MoCl5 on the clean TiN(111) surface, Ti-terminated, associative (non-dissociative) adsorption at 1.08 nm⁻²
functional: r2SCAN+rVV10 in VASP
remark: this method missed its lab check; may include a change of the slab's magnetic state; the slab's magnetism is unchecked; the slab's magnetism is probably much exaggerated; at best metastable, as a reacted form is lower in r2SCAN+rVV10
adsorption energy (negative if bound): -9.14 eV

ordered Hf0.5Zr0.5O2 (space group Pc), Hf-site Si complexed with Hf-site W, polar orthorhombic phase, Hf and Zr in alternate (001) planes, charge +1, spin 1/2, about C1 symmetry, nucleus: Si with 4 O at 1.64 to 1.69 Å, part of the defect, 4.15 Å from the atom with the most spin
functional: DFT-HSE06
remark: the isotropic part lacks core polarization
²⁹Si Fermi contact term: -0.04 MHz
axial component b of the ²⁹Si hyperfine tensor (A∥ = a + 2b): -0.21 MHz

β-N4Si3 (space group P63/m), Si-site Hg, Q = -3, S = 1/2, point group ~Cs
functional: DFT-HSE06
remark: this charge is never the stable one
total spin population on the Hg atoms: 0.46 electrons
total spin population on the N atoms: 0.50 electrons
total spin population on the Si atoms: 0.05 electrons

amorphous InGaZnO4 of low density (4.75 g/cm³), O atom (bonded to 2 Ga and 1 Zn; 2.76 Å from the defect) at an O vacancy holding one H (charge -1; as H on metal; the missing O was bonded to 2 In, 1 Ga and 1 Zn; nearest metals In at 1.7 Å, Ga at 2.0 Å, In at 2.4 Å, Zn at 2.7 Å and Zn at 3.4 Å)
functional: DFT-r2SCAN
remark: not checked against measurements; a learned potential made the glass; it may ionize in a larger cell; metals trap two of the electrons, and in HSE06 such forms are almost never as stable as charge +1; without the cell's charged background, about 0.2 eV higher per unit of positive charge; with the core hole its sign may differ
initial-state O 1s core-level binding energy shift relative to the O average in the defect-free film: 0.20 eV
change in the atom's initial-state O 1s binding energy on introducing the defect: 0.08 eV